1. HfNiAl (space group P6̄2m): r2SCAN formation energy from the elements -0.67 eV atom⁻¹
2. K₂NiOsO₆ (space group Fm3̄m): r2SCAN+rVV10 formation energy from the elements -1.44 eV atom⁻¹
3. Li₂YbPb (space group Fm3̄m): r2SCAN formation energy from the elements -0.47 eV atom⁻¹
4. Ni₃Pd₃BAs₂ (space group P6̄2m): r2SCAN formation energy from the elements -0.27 eV atom⁻¹
5. La2Ni2O5 (space group Imm2): r2SCAN+U formation energy from the elements -2.47 eV atom⁻¹
6. LaCrReO₆ (space group F4̄3m): r2SCAN formation energy from the elements -2.47 eV atom⁻¹
7. Sb₃B₃O₆(BO₃)₂ (space group Cm): PBE formation energy from the elements -1.94 eV atom⁻¹
8. Tl₂TiBr₆ (space group P4/mnc): r2SCAN+rVV10 formation energy from the elements -1.21 eV atom⁻¹
9. Rb₂HgF₄ (space group P4/mmm): HSE06 formation energy from the elements -2.21 eV atom⁻¹
10. BaLa₂ZnO₅ (space group I4/mcm): r2SCAN formation energy from the elements -3.07 eV atom⁻¹
11. YHg2 (space group P6/mmm): PBE formation energy from the elements -0.43 eV atom⁻¹
12. K₄MnO₃I₂ (space group C2/m): r2SCAN formation energy from the elements -1.83 eV atom⁻¹